First-principles data

- MnRuPtAl [F-43m]: PET-OMat-S (machine-learned potential) bulk modulus 201 GPa
- TaPt6Al [P4/mmm]: EAM (force field) bulk modulus 221 GPa
- tetragonal LaZn₃Ca₂ [P4/mmm]: SevenNet-0 (machine-learned potential) bulk modulus 39 GPa
- monoclinic CaAs₂ [P2₁/m]: GGA-PBEsol bulk modulus 50 GPa
- coloradoite (HgTe): PET-OMAD-S (machine-learned potential) bulk modulus 37 GPa; vs experiment: bulk modulus 43 GPa (zincblende)
- cubic ScYF₆ [Fm-3m]: GGA-PBEsol bulk modulus 86 GPa
- tetragonal Al₂Zn₂La [P4/mmm]: HSE bulk modulus 76 GPa
- tetragonal Ag₂Y₃La [P4/mmm]: MACE-MPA-0 (machine-learned potential) bulk modulus 43 GPa
- trigonal Zn₆SSe₄Te [P3m1]: Stillinger-Weber (force field) bulk modulus 80 GPa
- hexagonal Ir₅Sr [P6/mmm]: GGA-PBEsol bulk modulus 224 GPa
- YAgTeSe [Cmm2]: PET-MAD-S 1.6 (machine-learned potential) bulk modulus 48 GPa
- monoclinic AlGaNP [Cc]: GGA-PBEsol bulk modulus 127 GPa
- orthorhombic GaAl₃P₂AsSb [Pmm2]: GFN1-xTB (tight binding) bulk modulus 70 GPa
- monoclinic Zn₂Ba₃P₄ [C2/m]: PET-MAD-S 1.6 (machine-learned potential) bulk modulus 48 GPa
- cubic AlMgAu₆ [Fm-3m]: EAM (force field) bulk modulus 138 GPa
- tetragonal Ag₃LiY₂Ba₂ [I4mm]: GGA-PBEsol bulk modulus 36 GPa
- rhombohedral Zn₃Hg₂S₂Te₃ [R3m]: GGA-PBEsol bulk modulus 52 GPa
- tetragonal InAsO₄ [I4₁/a]: SevenNet-l3i5 (machine-learned potential) bulk modulus 139 GPa
- monoclinic Hg₃K₆O [C2/m]: SevenNet-l3i5 (machine-learned potential) bulk modulus 11 GPa
- rhombohedral Zn₂Cd₂MgO₅ [R3m]: GGA-PBEsol bulk modulus 118 GPa
- trigonal In₂AuPd [P-3m1]: GGA-PBEsol bulk modulus 100 GPa
- orthorhombic AlGaB₂As₄ [Amm2]: GGA-PBEsol bulk modulus 97 GPa
- ZrMo3S6Te2 [P3m1]: rVV10 bulk modulus 50 GPa
- trigonal RuNb₂ [P-3m1]: HSE bulk modulus 240 GPa